formula; space group; system; functional; remark; γ_surf [J m⁻²]; measured
(11-20)-oriented 15R-zinc sulfide surface; -; film 5.8 angstroms in thickness; PET-OMAD-S+D3(BJ) (machine-learned potential); -; 0.80; -
(100)-oriented ordered Hf0.5Zr0.5O2 surface; No. 59; film 3.6 angstroms in thickness; MACE-MPA-0 (machine-learned potential); -; 0.82; -
(001)-oriented ordered Zr0.5Ti0.5O2 surface; No. 13; film 7.6 angstroms in thickness; DFT (r2SCAN); -; 1.17; -
Mg3Au; P63/mmc; (0001) surface, 12.9 Å film; LDA+SOC; doubtful: it includes the strain energy of another functional's geometry; 1.01; -
(11-20)-oriented Ta2CS surface; No. 166; film 14.6 angstroms in thickness; DFT (r2SCAN); -; 2.11; -
(11-20)-oriented GaBAs2 surface; No. 160; film 14.9 angstroms in thickness; PBE+D3(BJ); doubtful: it includes the strain energy of another functional's geometry; 0.67; -
(001)-oriented titanium nitride surface; -; film 12.7 angstroms in thickness; PW91; doubtful: it includes the strain energy of another functional's geometry; 1.23; -
(100)-oriented ordered Ta0.5Nb0.5N surface; No. 44; film 8.9 angstroms in thickness; DFT (PBE); -; 2.96; -
OsSb2; Pnnm; (100) surface, 14.9 Å film; DFT (PBEsol); -; 2.09; -
(001)-oriented NaCl-type gadolinium nitride surface; -; film 19.7 angstroms in thickness; SevenNet-0 (machine-learned potential); -; 0.74; -
(11-20)-oriented InB3P2Sb2 surface; No. 160; film 9.3 angstroms in thickness; PET-OMat-S (machine-learned potential); -; 0.58; -
(001)-oriented epsilon-cobalt monosilicide surface; -; film 13.2 angstroms in thickness; DFT (PBEsol); -; 2.25; -
(11-20)-oriented ordered Cd0.8Hg0.2Te surface; No. 160; film 4.6 angstroms in thickness; PW91; doubtful: it includes the strain energy of another functional's geometry; 0.21; -
PtPd2Ni3Si3; Amm2; (010) surface, 15.9 Å film; DFT (PBE); -; 1.65; -
(100)-oriented Ti3VCN surface; No. 44; film 4.1 angstroms in thickness; DFT (PBE); -; 1.99; -
(11-20)-oriented NaCrSe2 surface; No. 166; film 7.6 angstroms in thickness; DFT (PBE); -; 0.61; -
(010)-oriented hafnium silicate surface; No. 65; film 13.1 angstroms in thickness; DFT (PBE); -; 1.13; -
Ga2GeSiO7; Cm; (010) surface, 8.2 Å film; MACE-MPA-0 (machine-learned potential); -; 1.22; -
(100)-oriented YSc2In2N5 surface; No. 12; film 4.7 angstroms in thickness; SevenNet-l3i5+D3(BJ) (machine-learned potential); -; 2.25; -
(001)-oriented α-cristobalite germanium dioxide surface; -; film 5.5 angstroms in thickness; DFT (PBE); -; 1.43; -
(001)-oriented scheelite-type rubidium pertechnetate surface; -; film 13.1 angstroms in thickness; DFT (LDA); doubtful: it includes the strain energy of another functional's geometry; 0.22; -
(010)-oriented ordered YSc0.5Ga0.5N2 surface; No. 8; film 6.5 angstroms in thickness; PW91; doubtful: it includes the strain energy of another functional's geometry; 1.50; -
(111)-oriented bcc potassium surface; -; film 12.1 angstroms in thickness; DFT (PBE); -; 0.14; K (Im-3m): mean surface energy 0.12 J/m²
gray antimony (Sb); -; (11-20) facet, film 4.4 angstroms in thickness; DFT (PBE); -; 0.24; -